Computed values

According to r²SCAN, Zr substituting for Hf at the (-111) twin boundary in monoclinic HfO2 (substituting on the most compressed Hf site, charge 0, one solute atom per 1.32 nm²) (remark: not checked against measurements) has a segregation energy from a substitutional site in bulk HfO2 (negative if bound) of 0.00 eV.